Computed values

bare (0001) surface of α-Al₂O₃, ordered monolayer of the carboxylic acid C5H10O2 (R-COOH → RCOO* + H*, R = butyl, H* on a surface anion)
functional: rev-vdW-DF2
remark: this kind of calculation missed its lab check; at one density or more, a surface atom has sunk, which raises the work function, and another form may be as low
packing density with the lowest energy per molecule (out of 2.56, 3.41 and 5.11): 2.56 molecules/nm²

gaseous 1-methylcyclopentadiene (MeCpH), C atom (bonded to H and 2 C; C-C 1.35 to 1.46 Å; the lower in binding energy of 2 such), free molecule
functional: r2SCAN on r2SCAN+rVV10 geometries
Bader charge of C (ground state): 0.04 e
Bader charge of C (with the core hole, counting its charge): -1.23 e

dissociation of adsorbed BHF into adsorbed BF and H on Rh(211)
functional: harmonic transition-state theory on optB88-vdW//rev-vdW-DF2
remark: the same calculation in rev-vdW-DF2 missed its lab check on barriers; the saddle is mainly another motion than the bond's breaking
log10 of the forward rate constant in s⁻¹ (200 °C): 12.5
log10 of the forward rate constant in s⁻¹ (300 °C): 12.5
log10 of the forward rate constant in s⁻¹ (400 °C): 12.6
log10 of the backward rate constant in s⁻¹ (300 °C, per site at unit coverages): 1.1

amorphous In-Zn-O with In:Zn = 1:1, O atom (bonded to 2 In and 2 Zn at 1.93 to 2.30 Å), quenched sample no. 1, free of defects
functional: r2SCAN
remark: such values missed their lab check; a learned potential made the glass; the sign means little, as η is near 1
quadrupole coupling C_Q of ¹⁷O: 1.22 MHz
field-gradient asymmetry η: 0.97